DFT results

Within r²SCAN with HSE06 band edges, Ti3Zr on amorphous ZrO2 (remark: a learned potential made the glass; doubtful) is found to have a φBp of 4.19 eV.
the rhombohedral CuGaO2 (01-12)/cubic PbSe (100) heterointerface was studied in r²SCAN+rVV10 with HSE06 band edges, where its valence band step from PbSe to CuGaO2 equals -0.56 eV.